PBE0-D3(BJ)/SMD//B3LYP-D4 predicts that Zr–N bond cleavage in Zr(OH)3-NHZr(OH)3 (a cluster model of the oxidized zirconium nitride surface) by F⁻ in aqueous solution (extra explicit waters: 3, etchant: 1 M, path: new group binds to the metal first) (remark: this method missed its lab check; the change with temperature is unreliable; the metal has fewer neighbors than in many solids, so may react far more easily than its film; the metal may hold too few waters; ωB97M-V's barriers on metals are below measured ones; forms with a further bridge, which can be much lower, were left out) has a common logarithm of the transition-state theory (TST) rate per bond per second in 1 molar etchant at 80 °C of 5.2.
PBEsol on rescaled r2SCAN geometries gives a free-standing [110] NW (diameter 1.47 nm) of Al (Fm-3m, cubic) (30 atoms in one repeat length) a density of states at the Fermi level of 0.311 states/(eV atom).
B2GP-PLYP-D3(BJ)//ωB97X-D3(BJ) predicts that the gas-phase dissociative electron attachment e⁻ + PhOMe → Ph⁻ + OCH3 (parent molecule: anisole) (remark: not checked against measurements) has a thermochemical onset at 0 K of 3.23 eV.
rev-vdW-DF2 predicts that an ordered monolayer of the phosphonic acid C4H11O3P (R-PO(OH)2 → RPO3H* + ½ H2, R = butyl) on bare Ru(0001) surface (grafting density 3.17 molecules/nm², 1 per simulation cell) (remark: not checked against measurements) has a reaction energy per molecule relative to the uncoated surface and gas-phase molecules (negative = favorable) of -2.31 eV, an energy change per unit area on reaction of the gas with the uncoated surface (negative if energy is released) of -7.3 eV/nm² and a work function of the bare surface of 5.38 eV.